DFT results

DFT-LDA gives ScBiO4 in Cmmm, #65 (-0.5% biaxial strain parallel to (010)) a volume of 12.4 Å³/atom.

hybrid DFT (HSE06) predicts that Hf4AuHgC2 in P-6m2, #187 (remark: doubtful: it includes the strain energy of another functional's geometry) has a formation energy of -0.76 eV/atom.

HSE06+D3(BJ) predicts that Y2OS2 in P4/nmm (on the lattice of Bi2OS2) has a calculated band gap of 0.81 eV.

DFT (PBEsol) predicts that YScS in P4/nmm (remark: without LO-TO splitting) has a highest zone-center phonon frequency of 314 cm-1.